{"compound": "SiOCH model surface of methylated a-SiO2 (2.8 Si-CH3/nm², 1.4 OH/nm²)", "system": "1,2-ethanedithiol adsorbed, slab cell with a surface area of 1.45 nm²", "method": "transition-state theory on rev-vdW-DF2//r2SCAN+rVV10", "remark": "not checked against measurements; one patch of a glass that a learned potential made; the slab may have a lower form", "Arrhenius desorption activation energy of the intact molecule at 250 °C [eV]": 0.66, "log10 of the molecular desorption rate constant in s⁻¹ at 150 °C": 8.5, "log10 of the molecular desorption rate constant in s⁻¹ at 250 °C": 10.0, "log10 of the molecular desorption rate constant in s⁻¹ at 350 °C": 11.0, "log10 of the molecular desorption rate constant in s⁻¹ at 450 °C": 11.7}
{"compound": "splitting of adsorbed C2 into 2 adsorbed carbon atoms on the silicon-terminated (110) face of Mo3Si", "method": "RPBE//rev-vdW-DF2", "reaction barrier measured from the adsorbed reactant [eV]": 1.66}
{"compound": "Hf replacing one Si atom in the outermost atomic layer of the Si-terminated (112) surface of tetragonal WSi2", "method": "rev-vdW-DF2", "perpendicular height of hafnium measured from the outermost atoms of the clean surface [Å]": 0.24, "Hf off-centering distance [Å]": 0.25, "r(Hf–nearest W) [Å]": 2.68, "r(Hf–nearest Si) [Å]": 2.72, "atoms-in-molecules (AIM) charge of hafnium [e]": 1.15, "greatest distance moved by a host atom [Å]": 0.19}
{"compound": "reaction TaNCl* → TaN* + Cl* on N-terminated ε-TaN(10-11)", "method": "RPBE//rev-vdW-DF2", "remark": "this method puts whole depositions too far uphill", "reaction energy E_rxn, non-interacting separate adsorbates [eV]": 0.31}
{"compound": "amorphous In-Ga-Zn oxide (In:Ga:Zn = 2:1:2)", "system": "O atom (bonded to 1 In and 3 Zn at 1.95 to 2.20 Å), defect-free, quenched sample 3", "method": "r2SCAN", "remark": "such values missed their lab check; a learned potential made the glass; the sign means little, as η is near 1", "¹⁷O quadrupole coupling C_Q (eQV_zz/h) [MHz]": 1.87, "quadrupolar asymmetry": 0.94}
{"compound": "reaction MoI4(gas) + 4/3 SiH3CH3(gas) ⟶ Mo(solid) + 4/3 SiI3CH3(gas) + 2 H2(gas)", "method": "ωB97M(2) with measured sublimation enthalpies", "remark": "the same calculation in ωB97M-V missed its lab check", "298 K reaction enthalpy [eV]": -2.53}
{"compound": "the gas-phase dissociative ionization e⁻ + MoF5(NHtBu) → MoF4(NHtBu)⁺ + F + 2 e⁻", "method": "ωB97M-V//ωB97X-D3(BJ)", "remark": "not checked against measurements", "minimum energy thermochemically required for the reaction at 0 K [eV]": 11.91}
{"compound": "gaseous NbO(OH)3", "system": "name: trihydroxooxoniobium", "method": "ωB97M-V//ωB97X-D3(BJ)", "energy of the relaxed cation relative to the cation at the neutral geometry [eV]": -1.45}
{"compound": "InGaZnO4 (amorphous)", "system": "Ga atom (neighbours O at 1.79, 1.85 and 1.86 Å; H at 1.61 Å; nearest metal Zn at 2.97 Å; 1.61 Å from the defect) at an O vacancy holding one H (charge +1; as H on metal; the missing O was bonded to 2 Ga and 1 Zn; nearest metals Ga at 1.8 Å, Zn at 2.0 Å, Ga at 2.8 Å, In at 2.9 Å and In at 3.4 Å)", "method": "r2SCAN", "remark": "not checked against measurements; a learned potential made the glass; includes a lasting rearrangement of the glass; without the cell's charged background, about 0.2 eV higher per unit of positive charge; with the core hole its sign may differ", "Ga 1s BE shift (initial state only) vs. mean Ga BE of the defect-free film [eV]": 0.03, "initial-state Ga 1s core-level binding energy shift relative to the same atom in the defect-free structure [eV]": 0.39}
{"compound": "non-crystalline In–Ga–Zn oxide with [In]:[Ga]:[Zn] = 5:1:3", "system": "O atom (bonded to 4 In; 3.95 Å from the defect) at an O vacancy (charge +2; the missing O was bonded to 4 In; nearest metals In at 2.1 Å, In at 2.4 Å, In at 2.5 Å, In at 2.6 Å and Zn at 3.7 Å)", "method": "HSE06 on r2SCAN geometries", "remark": "such values missed their lab check; a learned potential made the glass; the sign means little, as η is near 1", "¹⁷O quadrupole coupling C_Q (eQV_zz/h) [MHz]": 2.21}
{"compound": "SiH2(GeH3)–GeH3 + H2O (aqueous Si–Ge cleavage assisted by NH3, SiGe cluster model)", "system": "direct mechanism with no adduct intermediate, 3 additional explicit waters, etchant concentration 1 mol/L", "method": "ωB97M-V/SMD//B3LYP-D4", "remark": "this method missed its lab check; ωB97M-V's barriers for Ge and SiGe are far above those from measured etch rates", "gas-phase electronic contribution to the activation free energy at 25 °C [kJ mol⁻¹]": 31.4, "contribution of implicit solvation to the free energy of activation at 25 °C [kJ mol⁻¹]": 4.6, "contribution of the zero-point energy change to the free energy of activation at 25 °C [kJ mol⁻¹]": -6.9, "thermal enthalpy correction to ΔG‡ (excluding ZPE) at 25 °C [kJ mol⁻¹]": 3.6, "entropic contribution (−TΔS‡) to the Gibbs free energy of activation at 25 °C [kJ mol⁻¹]": 45.2}
{"compound": "Al(111)/wz-Al0.67Sc0.33N(0001)/Al(111) heterostructure under short-circuit conditions", "system": "8 cation planes thick, ordered alloy with zigzag chains of the rarer cation, fcc Al strained to fit the film, abrupt single-domain model, with 1/3 N removed for each outermost cation at its top interface, at the bottom electrode", "method": "PBEsol on r2SCAN+rVV10 geometries", "remark": "the same calculation in r2SCAN+rVV10 missed its lab check; an electrode reconstructed; includes any change in the interface's bonding", "ferroelectric modulation of the electron barrier height (polarisation away from minus towards the electrode) [eV]": -0.21}
{"compound": "Si2N2O", "space_group": "Cmc21", "system": "vacancy of O, net spin 0 μB at charge +2 and 1 μB at charge +1", "method": "r2SCAN", "remark": "one charge is never the lowest (negative U); such energies were too low in their lab check", "Eem for electron capture at q = +2 (vertical, if radiative) [eV]": 2.50, "vertical photoionisation energy for hole release from charge state +2 [eV]": 3.13}
{"compound": "non-crystalline In–Ga–Zn oxide with [In]:[Ga]:[Zn] = 1:1:2", "system": "O atom (bonded to 1 In and 2 Ga; 3.40 Å from the defect) at an O vacancy holding two H (charge +2; as one H on metal and a hydroxyl; the missing O was bonded to 1 In and 3 Zn; nearest metals Zn at 2.0 Å, Zn at 2.0 Å, In at 2.1 Å, Zn at 2.4 Å and Zn at 3.6 Å)", "method": "HSE06 on r2SCAN geometries", "remark": "such values missed their lab check; a learned potential made the glass", "¹⁷O quadrupole coupling C_Q (eQV_zz/h) [MHz]": 4.18}
{"compound": "gaseous Ir(hfac)", "system": "name: (hexafluoroacetylacetonato)iridium", "method": "binary-encounter-Bethe (BEB) theory on Hartree-Fock orbitals with an ωB97M-V threshold", "remark": "not checked against measurements; Hartree-Fock's electronic state may differ from DFT's", "electron-impact total ionization cross section (TICS) at 8 eV [Å²]": 0.0223, "electron-impact total ionization cross section (TICS) at 10 eV [Å²]": 0.479, "electron-impact total ionization cross section (TICS) at 12 eV [Å²]": 1.37, "electron-impact total ionization cross section (TICS) at 15 eV [Å²]": 2.85, "electron-impact total ionization cross section (TICS) at 20 eV [Å²]": 5.49, "electron-impact total ionization cross section (TICS) at 30 eV [Å²]": 11.4}
{"compound": "amorphous Al2O3 with 7.2 OH per nm²", "system": "reaction Mo(cht)(CO)3 → Mo(cht)(CO)2* + CO (Mo(cht)(CO)3 = tricarbonyl(cycloheptatriene)molybdenum) at a full inhibitor layer of bis(dimethylamino)dimethylsilane (bound by SiMe2(NMe2)2 + H* → SiC4H12N* + C2H7N; 1.8 per nm²), less one molecule per cell,, 1.11 nm² cell", "method": "HSE06-D3(BJ)//r2SCAN+rVV10", "remark": "not checked against measurements; one patch of a glass that a learned potential made; the slab has a lower form", "transition-state energy relative to the separated reactants [eV]": 0.42, "ETS − EIS, with the adsorbed state as initial state (IS) [eV]": 1.54, "ΔETS, inhibited minus uninhibited surface, each at its best site [eV]": 0.15, "ΔE, separated reactants → adsorbed products [eV]": -0.09, "energy of the separated products relative to the separated reactants [eV]": -0.29}
{"compound": "gaseous InCl2(NH3)", "system": "name: amminedichloroindium", "method": "r2SCAN-D4//ωB97X-D3(BJ)", "remark": "not checked against measurements", "vertical ionization potential [eV]": 8.12, "first adiabatic ionization energy [eV]": 7.09, "vertical EA [eV]": 1.79, "adiabatic electron affinity Eea [eV]": 2.58, "vertical detachment energy of the anion [eV]": 3.29}
{"compound": "BaMg4Ge3", "space_group": "No. 123", "system": "r2SCAN-optimized geometry", "method": "HSE06", "remark": "its Fermi surface is small, so slight doping could change this greatly", "average Fermi velocity [×10⁵ m/s]": 3.99}
{"compound": "diamond-cubic germanium", "space_group": "No. 227", "system": "bismuth–vacancy pair, net magnetization 2 μB (q = -1), 1 μB (q = -2)", "method": "HSE06", "remark": "the spin is unsure; depends on the cell's size; such barriers missed their lab check, and real ones can be far lower", "Marcus electron-capture barrier, q = -1 [eV]": 0.62, "Marcus-theory energy barrier to hole capture, initial charge -2 [eV]": 0.49}
{"compound": "monoclinic zirconium(IV) oxide", "space_group": "No. 14", "system": "vacancy on the zirconium sublattice, charge -3, spin 1/2, about C1 symmetry, nucleus: Zr with 7 O at 2.06 to 2.28 Å, 4.08 Å from the atom with the most spin", "method": "HSE06", "remark": "this charge is never the stable one; the isotropic part is numerically unsure by about 3 MHz; the isotropic part lacks core polarization", "smallest-magnitude principal value of the ⁹¹Zr hyperfine tensor [MHz]": -7.63, "A(⁹¹Zr) principal value (middle in magnitude) [MHz]": -7.81, "⁹¹Zr hyperfine interaction tensor eigenvalue of greatest magnitude [MHz]": -16.3}
{"compound": "free pair of neutral silver and hafnium atoms", "system": "energies in the center-of-mass system, collision at zero impact parameter, lowest state found", "method": "scalar-relativistic MP2", "remark": "not checked against measurements", "turning-point distance for a collision energy of 300 eV [Å]": 0.952}
{"compound": "AlMe3 adsorbed on chlorinated monoclinic HfO2(-111), with 2.3 terminal Cl and 6.9 bridging Cl per nm²", "system": "undissociated, 0.76 molecules/nm²", "method": "RPBE-D3//r2SCAN+rVV10", "remark": "not checked against measurements", "binding energy relative to ½ Al2Me6(g) (negative = more stable than the free dimer) [eV]": -0.13}
{"compound": "Mo3Al", "space_group": "No. 223", "system": "freestanding 0.75 nm thick membrane with (111) surface orientation, made, 11 atomic layers, symmetric Al termination", "method": "r2SCAN", "relaxed interlayer spacing d_1,2 (layers numbered from the top) [Å]": 0.760, "relaxed interlayer spacing d_2,3 (layers numbered from the top) [Å]": 0.507, "relaxed interlayer spacing d_3,4 (layers numbered from the top) [Å]": 0.680}
{"compound": "Cu2As", "space_group": "P4/nmm", "method": "RPBE + Boltzmann transport", "remark": "the same calculation in r2SCAN missed its lab check", "phonon-limited electrical resistivity along a at 673 K [μΩ cm]": 37.3, "ρph along the c axis at 673 K [μΩ cm]": 47.0, "ρph,avg at 673 K (average over directions) [μΩ cm]": 40.0}